When tetragonal CaPbCu2F8 (No. 124) is calculated with r2SCAN+U, the calculated least direct gap is 2.83 eV.

When orthorhombic SrZnNiO3 (No. 26) is calculated with r2SCAN+U, the net moment is 0.06 μB per atom.

When orthorhombic CaV4CoInSi (No. 25) is calculated with DFT (r2SCAN), the energy of formation is -0.38 eV per atom.

We ran DFT (r2SCAN) on tetragonal ZnMnO2 (110) (No. 122) and found that its surface energy is 1.12 J/m².

When monoclinic ScNi4Si3 (No. 8) is calculated with DFT (r2SCAN), the volume is 12.6 Å³ per atom.

We ran HSE06+D3 on SnNbF6 (P-1) and found that its volume is 16.9 Å³ per atom.

When CaNb6Ga (Cmcm) is calculated with DFT (r2SCAN), the volume is 20.5 Å³ per atom.

When Mg4InPSe4 (P3m1) is calculated with r2SCAN+rVV10, the energy of formation is -1.17 eV per atom.

We ran r2SCAN+rVV10 on monoclinic MgMo2Se7 (No. 14) and found that its volume is 22.8 Å³ per atom.

We ran r2SCAN+U on monoclinic CaVSi2O6 (No. 15) and found that its net moment is 0.00 μB per atom.

When tetragonal Ti9Mn9Al2 (No. 84) is calculated with DFT (PBEsol), the energy of formation is -0.25 eV per atom.

When CuV2O4 (C2/c) is calculated with r2SCAN+U, the largest atomic moment is 1.47 μB.

We ran r2SCAN+U on orthorhombic La2MgNiO5 (No. 62) and found that its calculated least direct gap is 3.30 eV.

When Co3ZrO5 (Pc) is calculated with r2SCAN+U, the volume is 11.7 Å³ per atom.

We ran r2SCAN+U on Ni2O (Pn-3m) and found that its net moment is 0.00 μB per atom.

We ran r2SCAN+U+rVV10 on monoclinic CoCrF7 (No. 12) and found that its energy of formation is -2.35 eV per atom.

We ran DFT (r2SCAN) on hexagonal WCo3 (11-22) (No. 187) and found that its work function is 4.06 eV.

We ran DFT (r2SCAN) on DyZr3N2 (C2/m) and found that its density is 7.41 g/cm³, its energy above competing phases is 62 meV/atom and its states at Fermi level is 0.50 per eV per atom.

When the (001) surface of V5Si3 (I4/mcm) is calculated with DFT (r2SCAN), the surface energy is 2.45 J/m².

When monoclinic Mn3CoP3 (No. 6) is calculated with r2SCAN+rVV10, the density is 6.06 g/cm³, the energy above competing phases is 48 meV/atom, the cohesive energy is 4.29 eV/atom and the states at Fermi level is 0.36 per eV per atom.

When orthorhombic Ru2VO4F2 (No. 58) is calculated with r2SCAN+U, the energy of formation is -1.83 eV per atom.

We ran DFT (r2SCAN) on trigonal YSc2N3 (10-12) (No. 164) and found that its surface energy is 1.19 J/m².

When hexagonal Mo2CoAs3 (No. 194) is calculated with r2SCAN+rVV10, the energy of formation is -0.27 eV per atom.

When tetragonal TmMnC (No. 131) is calculated with DFT (r2SCAN), the spin polarisation of a current along its best direction is 47 %, the largest altermagnetic splitting is 1.88 eV, the mean altermagnetic splitting is 0.943 eV and the lead of the best altermagnetic order over the best other is 0.9 meV per magnetic atom.

We ran r2SCAN+rVV10 on cubic PbF3 (No. 225) and found that its largest atomic moment is 0.21 μB, its magnetisation is 0.22 T, its size of the spin polarisation at Fermi level is 76 % and its lead of parallel spins over the best other order is 18 meV per magnetic atom.

We ran DFT (r2SCAN) on orthorhombic ordered W0.5Mo0.5N2 (No. 44) and found that its net moment is 0.00 μB per atom.

We ran DFT (r2SCAN) on hexagonal Fe3GaSb2 (No. 191) and found that its energy of formation is 0.11 eV per atom.

When triclinic Y4B3C4 (No. 2) is calculated with r2SCAN+rVV10, the volume is 13.8 Å³ per atom.

We ran DFT (r2SCAN) on CaSc2Si2 (P2/c) and found that its energy of formation is -0.70 eV per atom.

When LiCdBi (F-43m) is calculated with r2SCAN+D4, the shear modulus is 20 GPa and the Young's modulus is 52 GPa.

When tetragonal MnTa3Nb8V4S8 (No. 99) is calculated with r2SCAN+rVV10 (remark: the magnetic order is undecided), the net moment is 0.00 μB per atom.

When CdZnSn2Sb4 (I-4) is calculated with r2SCAN+rVV10, the energy of formation is -0.06 eV per atom.